Simulation summary

Cu2In5Zr4 (space group P2/m, No. 10), temperature: 300 by self-consistent phonons (a learned potential corrected by r²SCAN, on DFT's structure as the potential relaxed it when warm) => static frequency of the softest supercell mode at 300 K from SCPH with an r2SCAN-corrected MLIP 21 1/cm, lowest static phonon frequency among unit-cell-doubling modes at 300 K from SCPH using an r²SCAN-corrected interatomic potential 21 1/cm, static ω(Γ) of the lowest optical branch at T = 300 K (SCPH, ML potential corrected to r2SCAN) 51 1/cm, SCPH anharmonicity parameter σ at T = 300 K with quantum nuclear motion, using an interatomic potential corrected to the r2SCAN level 0.22, SCPH volume V at T = 300 K with an interatomic potential corrected to the r2SCAN level 20.70 Å³/atom, vibrational free energy F_vib at T = 300 K (SCPH, r²SCAN-corrected ML potential) -40.0 meV/atom
InScTe3 (space group R3m, No. 160), temperature: 300 by self-consistent phonons (a learned potential corrected by r²SCAN+rVV10, on DFT's structure as the potential relaxed it when warm) => static frequency of the softest supercell mode at 300 K from SCPH with an r2SCAN-corrected MLIP 19 1/cm, lowest static phonon frequency among unit-cell-doubling modes at 300 K from SCPH using an r²SCAN-corrected interatomic potential 19 1/cm, static ω(Γ) of the lowest optical branch at T = 300 K (SCPH, ML potential corrected to r2SCAN) 28 1/cm, static frequency of the lowest zone-center optical phonon, if polar, at 300 K (SCPH, r2SCAN-corrected potential) 28 1/cm, anharmonicity score σ^A at 300 K from SCPH using an r2SCAN+rVV10-corrected MLIP 0.243, SCPH volume V at T = 300 K with an interatomic potential corrected to the r2SCAN level 33.30 Å³/atom